DFT results

isolated neutral Mg–Lu atom pair, lowest state found, referenced to the free atoms
functional: scalar-relativistic LDA
remark: not checked against measurements
interaction potential at an internuclear distance of 1.2 Å: 46.88 eV
interaction potential at an internuclear distance of 1.3 Å: 32.03 eV
interaction potential at an internuclear distance of 1.4 Å: 22.06 eV
interaction potential at an internuclear distance of 1.5 Å: 15.51 eV
interaction potential at an internuclear distance of 1.6 Å: 11.13 eV
interaction potential at an internuclear distance of 1.8 Å: 5.970 eV

isolated neutral Ni–Hg atom pair, lowest state found, referenced to the free atoms
functional: scalar-relativistic CCSD(T)
remark: not checked against measurements
interaction potential at an internuclear distance of 1.4 Å: 31.11 eV
interaction potential at an internuclear distance of 1.5 Å: 20.08 eV
interaction potential at an internuclear distance of 1.6 Å: 13.04 eV
interaction potential at an internuclear distance of 2 Å: 1.768 eV
interaction potential at an internuclear distance of 2.2 Å: 0.410 eV
interaction potential at an internuclear distance of 2.4 Å: -0.032 eV

isolated neutral Nb–Cs atom pair, lowest state found, referenced to the free atoms
functional: scalar-relativistic LDA
remark: not checked against measurements
interaction potential at an internuclear distance of 0.8 Å: 638.1 eV
interaction potential at an internuclear distance of 0.9 Å: 409.5 eV
interaction potential at an internuclear distance of 1 Å: 271.5 eV
interaction potential at an internuclear distance of 1.1 Å: 182.4 eV
interaction potential at an internuclear distance of 1.2 Å: 123.2 eV
interaction potential at an internuclear distance of 1.3 Å: 84.22 eV

an isolated pair of neutral H and Mn atoms, lowest electronic state found, relative to the separate atoms
functional: scalar-relativistic r²SCAN
remark: not checked against measurements
interaction potential at an internuclear distance of 0.25 Å: 392.7 eV
interaction potential at an internuclear distance of 0.3 Å: 261.5 eV
interaction potential at an internuclear distance of 0.35 Å: 178.3 eV
interaction potential at an internuclear distance of 0.4 Å: 124.3 eV
interaction potential at an internuclear distance of 0.45 Å: 88.48 eV
interaction potential at an internuclear distance of 0.5 Å: 64.24 eV

isolated neutral Se–Lu atom pair, lowest state found, referenced to the free atoms
functional: scalar-relativistic Hartree-Fock
remark: not checked against measurements
interaction potential at an internuclear distance of 0.35 Å: 8341.9 eV
interaction potential at an internuclear distance of 0.4 Å: 5646.8 eV
interaction potential at an internuclear distance of 0.45 Å: 3963.8 eV
interaction potential at an internuclear distance of 0.5 Å: 2854.5 eV
interaction potential at an internuclear distance of 0.6 Å: 1521.0 eV
interaction potential at an internuclear distance of 0.7 Å: 837.5 eV

isolated neutral H–Br atom pair, lowest state found, referenced to the free atoms
functional: scalar-relativistic ωB97M-V
remark: not checked against measurements
interaction potential at an internuclear distance of 0.05 Å: 6785.7 eV
interaction potential at an internuclear distance of 0.07 Å: 4251.8 eV
interaction potential at an internuclear distance of 0.1 Å: 2495.0 eV
interaction potential at an internuclear distance of 0.125 Å: 1740.8 eV
interaction potential at an internuclear distance of 0.15 Å: 1267.3 eV
interaction potential at an internuclear distance of 0.2 Å: 725.2 eV

an isolated pair of neutral Be and Ne atoms, lowest electronic state found, relative to the separate atoms
functional: scalar-relativistic CCSD(T)
remark: not checked against measurements
interaction potential at an internuclear distance of 2 Å: 0.662 eV
interaction potential at an internuclear distance of 2.2 Å: 0.425 eV
interaction potential at an internuclear distance of 2.4 Å: 0.260 eV
interaction potential at an internuclear distance of 2.6 Å: 0.151 eV
interaction potential at an internuclear distance of 2.8 Å: 0.083 eV
interaction potential at an internuclear distance of 3 Å: 0.042 eV

isolated neutral He–La atom pair, lowest state found, referenced to the free atoms
functional: scalar-relativistic Hartree-Fock
remark: not checked against measurements
interaction potential at an internuclear distance of 0.35 Å: 675.3 eV
interaction potential at an internuclear distance of 0.4 Å: 491.2 eV
interaction potential at an internuclear distance of 0.45 Å: 369.3 eV
interaction potential at an internuclear distance of 0.5 Å: 283.1 eV
interaction potential at an internuclear distance of 0.6 Å: 172.0 eV
interaction potential at an internuclear distance of 0.7 Å: 107.0 eV